Formula & Functional & Remark & Harmonic ΔG_ads at 200 °C, 10 Pa [eV] & Harmonic ΔG_ads at 300 °C, 10 Pa [eV] & Harmonic ΔG_ads at 400 °C, 10 Pa [eV] \\
\hline
MoF6 on Mo(111) & rev-vdW-DF2 & this method missed its lab check on binding energies & -2.23 & -2.03 & -1.83 \\
AlClF2 adsorbed on Al-terminated Al3Ta(110) & r²SCAN+rVV10//rev-vdW-DF2 & the same calculation in rev-vdW-DF2 missed its lab check on binding energies & -1.38 & -1.12 & -0.86 \\
C2H4 adsorbed on Si-terminated PtSi(011) (axes b < a < c) & RPBE//rev-vdW-DF2 & the same calculation in rev-vdW-DF2 missed its lab check on binding energies & -0.03 & 0.23 & 0.48 \\
SiH2Cl2/NiSi2(111) (Si-terminated) & optB88-vdW//rev-vdW-DF2 & the same calculation in rev-vdW-DF2 missed its lab check on binding energies & 0.71 & 0.94 & 1.16 \\
AlCpI2 adsorbed on Al/Sc-terminated Al3Sc(111) & r²SCAN+rVV10//rev-vdW-DF2 & the same calculation in rev-vdW-DF2 missed its lab check on binding energies & -1.03 & -0.76 & -0.49 \\
AlCl3 adsorbed on the Al/Co-terminated CoAl(110) surface & optB88-vdW//rev-vdW-DF2 & the same calculation in rev-vdW-DF2 missed its lab check on binding energies; some starts fell apart, so it may be short-lived & -0.73 & -0.49 & -0.25 \\
MoOCl3(ads) on hex. MoSi2(10-11) (Si-term.) & RPBE//rev-vdW-DF2 & the same calculation in rev-vdW-DF2 missed its lab check on binding energies; some starts fell apart, so it may be short-lived & 0.21 & 0.53 & 0.83 \\
CO2 adsorbed on Si-terminated ZrSi2(021) (axes c < a < b) & optB88-vdW//rev-vdW-DF2 & the same calculation in rev-vdW-DF2 missed its lab check on binding energies & 0.39 & 0.64 & 0.89 \\